DFT results

crystal	symmetry	case	functional	result
cubic Ca1 Cs2 Ge1 I6	Fm-3m	at: L	a learned potential, harmonic, on a structure that the potential relaxed and DFT didn't	lowest optical phonon at Γ (negative if imaginary) by a learned potential -23 cm⁻¹; highest phonon at Γ without the LO shift by a learned potential 192 cm⁻¹; lowest phonon among the waves that double the cell (negative if imaginary) by a learned potential -22 cm⁻¹; most imaginary phonon (negative, or 0 if there is none) by a learned potential -23 cm⁻¹; top of the phonon spectrum by a learned potential 213 cm⁻¹; lowest phonon at L (negative if imaginary) by a learned potential 10 cm⁻¹
Ba3LaFeTi3O12	R3m	-	a learned potential, harmonic, on a structure that the potential relaxed and DFT didn't	lowest optical phonon at Γ (negative if imaginary) by a learned potential 67 cm⁻¹; highest phonon at Γ without the LO shift by a learned potential 773 cm⁻¹; lowest phonon among the waves that double the cell (negative if imaginary) by a learned potential 64 cm⁻¹; most imaginary phonon (negative, or 0 if there is none) by a learned potential 0 cm⁻¹; top of the phonon spectrum by a learned potential 799 cm⁻¹; mean phonon frequency by a learned potential 318 cm⁻¹
cubic C1 Cu1 F6 O1 P1	P2<sub>1</sub>3	-	a learned potential, harmonic, on a structure that the potential relaxed and DFT didn't	lowest optical phonon at Γ (negative if imaginary) by a learned potential 24 cm⁻¹; highest phonon at Γ without the LO shift by a learned potential 2214 cm⁻¹; lowest phonon among the waves that double the cell (negative if imaginary) by a learned potential 15 cm⁻¹; most imaginary phonon (negative, or 0 if there is none) by a learned potential 0 cm⁻¹; top of the phonon spectrum by a learned potential 2220 cm⁻¹; mean phonon frequency by a learned potential 425 cm⁻¹
cubic Co1 Os7 Si8	Pm-3m	-	a learned potential, harmonic, on a structure that the potential relaxed and DFT didn't	lowest optical phonon at Γ (negative if imaginary) by a learned potential 99 cm⁻¹; highest phonon at Γ without the LO shift by a learned potential 515 cm⁻¹; lowest phonon among the waves that double the cell (negative if imaginary) by a learned potential 68 cm⁻¹; most imaginary phonon (negative, or 0 if there is none) by a learned potential 0 cm⁻¹; top of the phonon spectrum by a learned potential 515 cm⁻¹; mean phonon frequency by a learned potential 235 cm⁻¹
monoclinic Al2 As1 Bi3 Ga1 In1	Cm	-	a learned potential, harmonic, on a structure that the potential relaxed and DFT didn't	lowest optical phonon at Γ (negative if imaginary) by a learned potential 30 cm⁻¹; highest phonon at Γ without the LO shift by a learned potential 316 cm⁻¹; lowest phonon among the waves that double the cell (negative if imaginary) by a learned potential 28 cm⁻¹; most imaginary phonon (negative, or 0 if there is none) by a learned potential 0 cm⁻¹; top of the phonon spectrum by a learned potential 322 cm⁻¹; mean phonon frequency by a learned potential 152 cm⁻¹
tetragonal Al2 Ga1 Zn2	I4/mmm	-	a learned potential, harmonic, on a structure that the potential relaxed and DFT didn't	lowest optical phonon at Γ (negative if imaginary) by a learned potential 41 cm⁻¹; highest phonon at Γ without the LO shift by a learned potential 233 cm⁻¹; lowest phonon among the waves that double the cell (negative if imaginary) by a learned potential 26 cm⁻¹; most imaginary phonon (negative, or 0 if there is none) by a learned potential 0 cm⁻¹; top of the phonon spectrum by a learned potential 282 cm⁻¹; mean phonon frequency by a learned potential 140 cm⁻¹
orthorhombic iron(III) tantalate	Cmmm	-	a learned potential, harmonic, on a structure that the potential relaxed and DFT didn't	lowest optical phonon at Γ (negative if imaginary) by a learned potential 83 cm⁻¹; highest phonon at Γ without the LO shift by a learned potential 830 cm⁻¹; lowest phonon among the waves that double the cell (negative if imaginary) by a learned potential 29 cm⁻¹; most imaginary phonon (negative, or 0 if there is none) by a learned potential 0 cm⁻¹; top of the phonon spectrum by a learned potential 830 cm⁻¹; mean phonon frequency by a learned potential 371 cm⁻¹
hexagonal Sn3 Ti5	P6<sub>3</sub>/mcm	-	a learned potential, harmonic, on a structure that the potential relaxed and DFT didn't	lowest optical phonon at Γ (negative if imaginary) by a learned potential 81 cm⁻¹; highest phonon at Γ without the LO shift by a learned potential 329 cm⁻¹; lowest phonon among the waves that double the cell (negative if imaginary) by a learned potential 49 cm⁻¹; most imaginary phonon (negative, or 0 if there is none) by a learned potential 0 cm⁻¹; top of the phonon spectrum by a learned potential 329 cm⁻¹; mean phonon frequency by a learned potential 183 cm⁻¹
cubic nitrogen(III) fluoride	Pa-3	-	a learned potential, harmonic, on a structure that the potential relaxed and DFT didn't	lowest optical phonon at Γ (negative if imaginary) by a learned potential -15 cm⁻¹; highest phonon at Γ without the LO shift by a learned potential 1053 cm⁻¹; lowest phonon among the waves that double the cell (negative if imaginary) by a learned potential -5 cm⁻¹; top of the phonon spectrum by a learned potential 1053 cm⁻¹
cubic Ba4 Ge20 Pt3	Pm-3n	element: Ba	a learned potential, harmonic, on a structure that the potential relaxed and DFT didn't	lowest optical phonon at Γ (negative if imaginary) by a learned potential -17 cm⁻¹; highest phonon at Γ without the LO shift by a learned potential 256 cm⁻¹; lowest phonon among the waves that double the cell (negative if imaginary) by a learned potential -9 cm⁻¹; most imaginary phonon (negative, or 0 if there is none) by a learned potential -17 cm⁻¹; top of the phonon spectrum by a learned potential 257 cm⁻¹
monoclinic calcium chromite	P2<sub>1</sub>/m	-	a learned potential, harmonic, on a structure that the potential relaxed and DFT didn't	lowest optical phonon at Γ (negative if imaginary) by a learned potential 147 cm⁻¹; highest phonon at Γ without the LO shift by a learned potential 616 cm⁻¹; lowest phonon among the waves that double the cell (negative if imaginary) by a learned potential 58 cm⁻¹; most imaginary phonon (negative, or 0 if there is none) by a learned potential 0 cm⁻¹; top of the phonon spectrum by a learned potential 690 cm⁻¹; mean phonon frequency by a learned potential 396 cm⁻¹
CrTiTaO6	P312	-	a learned potential, harmonic, on a structure that the potential relaxed and DFT didn't	lowest optical phonon at Γ (negative if imaginary) by a learned potential 18 cm⁻¹; highest phonon at Γ without the LO shift by a learned potential 844 cm⁻¹; lowest phonon among the waves that double the cell (negative if imaginary) by a learned potential 46 cm⁻¹; most imaginary phonon (negative, or 0 if there is none) by a learned potential -39 cm⁻¹; top of the phonon spectrum by a learned potential 875 cm⁻¹
triclinic Ba1 S5 Sn1 Sr3	P1	-	a learned potential, harmonic, on a structure that the potential relaxed and DFT didn't	lowest optical phonon at Γ (negative if imaginary) by a learned potential 49 cm⁻¹; highest phonon at Γ without the LO shift by a learned potential 241 cm⁻¹; lowest phonon among the waves that double the cell (negative if imaginary) by a learned potential 39 cm⁻¹; most imaginary phonon (negative, or 0 if there is none) by a learned potential 0 cm⁻¹; top of the phonon spectrum by a learned potential 302 cm⁻¹; mean phonon frequency by a learned potential 152 cm⁻¹
monoclinic Co1 Nb2 O8 Sn1	C2/m	-	a learned potential, harmonic, on a structure that the potential relaxed and DFT didn't	lowest optical phonon at Γ (negative if imaginary) by a learned potential 65 cm⁻¹; highest phonon at Γ without the LO shift by a learned potential 822 cm⁻¹; lowest phonon among the waves that double the cell (negative if imaginary) by a learned potential 48 cm⁻¹; most imaginary phonon (negative, or 0 if there is none) by a learned potential 0 cm⁻¹; top of the phonon spectrum by a learned potential 846 cm⁻¹; mean phonon frequency by a learned potential 378 cm⁻¹
trigonal rubidium molybdate	P-3m1	-	a learned potential, harmonic, on a structure that the potential relaxed and DFT didn't	lowest optical phonon at Γ (negative if imaginary) by a learned potential -61 cm⁻¹; highest phonon at Γ without the LO shift by a learned potential 925 cm⁻¹; lowest phonon among the waves that double the cell (negative if imaginary) by a learned potential -58 cm⁻¹; most imaginary phonon (negative, or 0 if there is none) by a learned potential -61 cm⁻¹; top of the phonon spectrum by a learned potential 950 cm⁻¹
tetragonal Ni1 O4 Sm2	P4<sub>2</sub>/ncm	element: O	a learned potential, harmonic, on a structure that the potential relaxed and DFT didn't	lowest optical phonon at Γ (negative if imaginary) by a learned potential 65 cm⁻¹; highest phonon at Γ without the LO shift by a learned potential 729 cm⁻¹; lowest phonon among the waves that double the cell (negative if imaginary) by a learned potential 38 cm⁻¹; most imaginary phonon (negative, or 0 if there is none) by a learned potential 0 cm⁻¹; top of the phonon spectrum by a learned potential 729 cm⁻¹; mean phonon frequency by a learned potential 291 cm⁻¹